Computed values

Within PBEsol on HSE06 geometries, the (Li_{Ga} + Cl_{O}) complex in monoclinic gallium oxide (charge 0, spin 1/2, on the Ga site with 4 O at a mean 1.84 Å and the O site with 3 Ga at a mean 1.91 Å, about C1 symmetry, nucleus: Li with 3 O at 1.78 to 1.88 Å and 1 Cl at 2.27 Å, part of the defect, 1.88 Å from the atom with the most spin) is found to have a ⁷Li isotropic hyperfine coupling constant of -2.70 MHz, an axial component b of the ⁷Li hyperfine tensor (A∥ = A_iso + 2b) of 2.06 MHz and a local spin population from Voronoi analysis of -0.003 electrons.

Within PBEsol on HSE06 geometries, the (v_{N} + Li_{Al}) complex in 2H-aluminum nitride (charge +2, spin 1/2, about Cs symmetry, nucleus: Li with 3 N at 1.86 to 2.20 Å, part of the defect, 2.2 Å from the atom with the most spin) is found to have a ⁷Li isotropic hyperfine coupling constant of -8.56 MHz, an axial component b of the ⁷Li hyperfine tensor (A∥ = A_iso + 2b) of 2.31 MHz, a C_Q(⁷Li) of 0.46 MHz and a local spin population from Voronoi analysis of 0.030 electrons.